Calculated properties

LaCuZn2Al (space group Imm2, no. 44) / GGA-PBEsol / polycrystalline P-wave velocity 4.340 km/s / shear sound speed (polycrystalline) 2.091 km/s / Debye temperature from elastic constants 264.4 K
Ta2CrFe (space group P4/mmm, no. 123) / GGA-PBEsol / polycrystalline P-wave velocity 5.082 km/s / shear sound speed (polycrystalline) 2.498 km/s / Debye temperature from elastic constants 346.3 K
YRhNi (space group Imma) / GGA-PBEsol / polycrystalline P-wave velocity 5.116 km/s / shear sound speed (polycrystalline) 2.537 km/s / Debye temperature from elastic constants 336.8 K
LuNbAl4 (space group F-43m, no. 216) / optB88-vdW / polycrystalline P-wave velocity 6.019 km/s / shear sound speed (polycrystalline) 3.663 km/s / Debye temperature from elastic constants 464.5 K
ordered InSb0.5P0.5 (space group Cm, no. 8) / GGA-PBEsol / polycrystalline P-wave velocity 3.960 km/s / shear sound speed (polycrystalline) 2.123 km/s / Debye temperature from elastic constants 227.9 K
Ba2ScTiO6 (space group Fm-3m) / PET-OMAD-S (machine-learned potential) / polycrystalline P-wave velocity 6.634 km/s / shear sound speed (polycrystalline) 3.772 km/s / Debye temperature from elastic constants 525.7 K
Ba2Sr2ZnCd (space group Amm2, no. 38) / HSE / polycrystalline P-wave velocity 2.741 km/s / shear sound speed (polycrystalline) 1.658 km/s / Debye temperature from elastic constants 155.3 K
MgLuCu2 (space group Fm-3m, no. 225) / SevenNet-l3i5 (machine-learned potential) / polycrystalline P-wave velocity 3.895 km/s / shear sound speed (polycrystalline) 1.908 km/s / Debye temperature from elastic constants 247.2 K
MnNi7 (space group Fm-3m, no. 225) / SevenNet-0 (machine-learned potential) / polycrystalline P-wave velocity 5.890 km/s / shear sound speed (polycrystalline) 2.869 km/s / Debye temperature from elastic constants 431.7 K
CsPN2 (space group Fd-3m, no. 227) / MACE-MPA-0 (machine-learned potential) / polycrystalline P-wave velocity 7.374 km/s / shear sound speed (polycrystalline) 4.657 km/s / Debye temperature from elastic constants 626.5 K
Zn6Se2TeS3 (space group P1, no. 1) / r²SCAN / polycrystalline P-wave velocity 4.748 km/s / shear sound speed (polycrystalline) 2.550 km/s / Debye temperature from elastic constants 302.6 K
BaCaIn2Al2Te8 (space group P422, no. 89) / GGA-PBEsol / polycrystalline P-wave velocity 2.935 km/s / shear sound speed (polycrystalline) 1.677 km/s / Debye temperature from elastic constants 171.4 K
BeHg3S4 (space group P-43m, no. 215) / GGA-PBEsol / polycrystalline P-wave velocity 3.761 km/s / shear sound speed (polycrystalline) 1.815 km/s / Debye temperature from elastic constants 216.5 K
Al6PAs5 (space group C222, no. 21) / GGA-PBEsol / polycrystalline P-wave velocity 6.066 km/s / shear sound speed (polycrystalline) 3.401 km/s / Debye temperature from elastic constants 399.2 K
V6WGe (space group Pm-3, no. 200) / PET-OMat-S (machine-learned potential) / polycrystalline P-wave velocity 5.743 km/s / shear sound speed (polycrystalline) 2.787 km/s / Debye temperature from elastic constants 387.6 K
ScFe2In (space group Fm-3m, no. 225) / r²SCAN (remark: doubtful) / polycrystalline P-wave velocity 4.253 km/s / shear sound speed (polycrystalline) 1.685 km/s / Debye temperature from elastic constants 223.6 K